DFT results

Task: estimate the hybrid DFT (HSE06) result for GaNiPdBa (space group R3m).
Answer: density of electronic states g(E) within roughly 0.4 eV on either side of the Fermi level 0.422 states/eV per atom

Task: estimate the hybrid DFT (HSE06) result for a (101)-oriented Al2Cu4Y surface (space group I4/mmm) (4.0 Å thick).
Answer: electron work function 4.58 eV

Q: What does TASK give for SnGa2MgN4 (space group Pmm2)?
A: The strong-absorption edge at α = 10 × 10⁴ cm⁻¹ is 3.508 eV, the spectral reflectance at 589 nm is 16.94 %, the refractive index n (λ = 589 nm) is 2.395, the extinction coefficient at 589 nm is 0.088, the refractive index n (λ = 193 nm) is 2.494 and the extinction coefficient at 193 nm is 0.883.

Task: estimate the DFT-LDA result for Cd substituting for In in Bi2Te3-type In2Te3 (space group R-3m) (1 in 14) (remark: doubtful: it includes the strain energy of another functional's geometry).
Answer: substitutional energy 0.33 eV

Task: estimate the SOGGA result for NiBa3Ge2O8 (space group P-3m1).
Answer: calculated widest band gap in the vicinity of the Fermi level 1.204 eV and calculated ε(lowest unoccupied) − ε(highest occupied) 1.077 eV

Q: What does DFT (r2SCAN) give for a (001)-oriented ZrGd2O5 surface (space group Cmcm) (10.9 Å thick)?
A: The largest atomic spin magnetic moment is 6.750 μ_B.

Q: What does HISS give for the (100) surface of La3Ni7Cu2 (space group C2/m) (12.3 Å film) (remark: doubtful: it includes the strain energy of another functional's geometry)?
A: The surface formation energy is 1.31 J/m2.

Q: What does DFT (r2SCAN) give for ZnRh3Nb2 (space group P4/mmm)?
A: The density of electronic states g(E) within roughly 0.4 eV on either side of the Fermi level is 0.752 states/eV per atom.

Q: What does DFT (PBEsol) give for IrCuS2 (space group P21/m)?
A: The formation energy is -0.32 eV atom⁻¹.

Task: estimate the DFT (r2SCAN) result for InMg2SrGe (space group I4mm).
Answer: lattice parameter a 4.578 angstrom, lattice parameter c 12.16 angstrom, density ρ 4.217 g/cm3, mean nearest-neighbour (NN) spacing 2.889 angstrom and closest atom–atom distance 2.699 angstrom

Task: estimate the HISS result for the point defect Sb_Se (site 2 of 4) in SiSe2 (space group P21/c) (1 out of 16).
Answer: calculated ε(lowest unoccupied) − ε(highest occupied) 1.540 eV, net μ_spin per cell 1 μ_B and largest atomic spin magnetic moment 0.349 μ_B

Q: What does BLYP give for the point defect Zn_Ag in ordered Ag2S0.5Se0.5 (space group P4mm) (1 out of 16) (remark: doubtful: it includes the strain energy of another functional's geometry)?
A: The substitutional energy is 0.56 eV.